Simulation summary

| compound | symmetry | system | functional | remark | result |
|---|---|---|---|---|---|
| reaction cyclo[C(CH3)(NCH3)N(CH3)SiH]* → cyclo[C(CH3)(NCH3)N(CH3)Si]* + H* on Ni/Si-terminated NiSi(010) (axes b < a < c) | - | - | harmonic transition-state theory on RPBE//rev-vdW-DF2 | only an estimate, as no saddle converged | log10 of the forward rate constant in s⁻¹ (200 °C) 10.7; log10 of the forward rate constant in s⁻¹ (300 °C) 11.0; log10 of the forward rate constant in s⁻¹ (400 °C) 11.2 |
| amorphous multicomponent oxide with In, Ga and Zn cations in a mole ratio of 1:4:1 | - | Ga atom (neighbours O at 1.92, 2.00, 2.02 and 2.04 Å; H at 1.60 Å; nearest metal Ga at 2.91 Å; 1.6 Å from the defect) at an O vacancy holding one H (charge +1; as H on metal; the missing O was bonded to 1 In and 2 Ga; nearest metals Ga at 2.1 Å, In at 2.5 Å, Ga at 2.6 Å, Ga at 3.2 Å and Ga at 3.4 Å) | r²SCAN | such values missed their lab check; a learned potential made the glass; the sign means little, as η is near 1 | quadrupole coupling C_Q of ⁷¹Ga -11.3 MHz; field-gradient asymmetry η 0.88 |
| MoCpN(CO) adsorbed on Mo(110) precovered with 10.7 O per nm² | - | 1.12 nm² cell | rev-vdW-DF2 | the layer rearranges into a higher form than its reference, and a lower one may exist; the layer has a lower arrangement that the search missed | shortest bond from adsorbate Mo to surface Mo 2.77 Å; shortest bond from adsorbate C to surface Mo 2.23 Å; shortest bond from adsorbate O to surface Mo 2.18 Å; shortest bond from adsorbate N to surface Mo 1.96 Å; longest Mo-C bond length within the adsorbate 2.36 Å; longest C-C bond length within the adsorbate 1.43 Å |
| a shorted capacitor of wurtzite AlN (0001) between Ti-ended TiN(111) electrodes | - | 8 cation planes thick, rock-salt TiN strained to fit the film, abrupt single-domain model, with 1/3 N added for each outermost cation at its top interface, polarized away from the top interface | TASK on r2SCAN+rVV10 geometries | the same calculation in HSE06 missed its lab check | electron barrier (interface that the polarization points away from) 3.71 eV; electron barrier (interface that the polarization points toward) 3.28 eV; hole barrier (interface that the polarization points away from) 2.28 eV; hole barrier (interface that the polarization points toward) 2.72 eV |
| Ge | Fd-3m | Ge-site Mn at a perfect (undissociated) screw dislocation, Burgers vector 1/2⟨110⟩, line along ⟨110⟩, core structure: glide set, reconstructed with a double period, one defect per 16.1 Å of line | r²SCAN | this method missed its lab check in Si | binding energy to the dislocation (positive if they attract, charge 0) 1.02 eV; binding energy to the dislocation (positive if they attract, charge -1) 1.02 eV |
| ordered Ga0.25Al0.75P | P-43m | boron interstitial defect, an ordered alloy, in the growth that favours it most, with chemical potentials relative to the elements of -0.2 eV for B | r2SCAN with HSE06 band edges | a lower state may be missing; not checked against measurements | formation energy with Fermi level in mid gap 3.90 eV |
| θ-Al2O3 | - | fluorine–magnesium complex (F_O–Mg_Al), charge +1, spin 1/2, on the O site with 3 Al at a mean 1.83 Å and the Al site with 6 O at a mean 1.93 Å, about C1 symmetry, nucleus: Al with 4 O at 1.73 to 1.83 Å, 1.83 Å from the atom with the most spin | HSE | HSE06, which gave the structure, may spread the hole too far; the isotropic part lacks core polarization | principal ²⁷Al hyperfine value (smallest in size) -19.4 MHz; principal ²⁷Al hyperfine value (middle in size) -23.3 MHz; principal ²⁷Al hyperfine value (largest in size) -23.4 MHz |
| rock-salt MgO with 1 Nb for Mg and 3 Li for Mg in 16 formula units | - | lowest arrangement found, stress-free, space group Fmm2, pseudocubic axes a ≤ b ≤ c | PBEsol on r2SCAN+rVV10 geometries | this method missed its lab check | optical permittivity along a 3.49; optical permittivity along b 3.48; optical permittivity along c 3.48 |
| aqueous reaction GeF3-OSi(OH)3 + F⁻ (Ge–O cleavage, Ge silicate cluster model) | - | 3 further explicit waters, etchant at 1 mol/L, an alternative to the lowest path found, associative path | PBE0-D3(BJ)/SMD//B3LYP-D4 | this method missed its lab check; rough, as a constrained structure stands in for a saddle | Gibbs energy barrier at 25 °C (largest rise from the reactants or any minimum reached first) 35.1 kJ/mol |
| Pd2Si (palladium silicide) | P-62m | bismuth diffusing by the vacancy mechanism, on Pd's site, paired with a vacancy of Pd | RPBE on r2SCAN geometries | not checked against measurements; the host rearranges differently round the pair and the lone vacancy | solute-vacancy binding energy (positive if they attract) 0.45 eV |
| wurtzite BeO | - | boron substituting for beryllium, net spin 0 μB at charge -1 and 1 μB at charge -2 | HISS | it has rearranged away from the named sites; one charge is never the lowest (negative U); this method missed its lab check | transition level above valence band (-1/-2) 9.54 eV; transition level below conduction band (-1/-2) 1.30 eV |
| α-cristobalite SiO2(101) surface with 4.9 single silanol groups/nm² | - | reaction O-SiMe2(OMe)* + H2O → O-SiMe2(OH)* + MeOH (co-reactant's ligand exchange; following O-H* + SiMe2(OMe)2 → O-SiMe2(OMe)* + MeOH; the grafted Si is bonded to one O of the surface), 1.63 nm² cell | HSE06-D3(BJ)//r2SCAN+rVV10 with a ωB97M-V cluster correction | not checked against measurements | adsorption energy before reaction (negative if bound) -0.78 eV; reaction energy (from the separated reactants to the separated products) 0.01 eV; reaction energy (from the separated reactants to the adsorbed products, before desorption) -0.79 eV; desorption energy of the gaseous product 0.81 eV |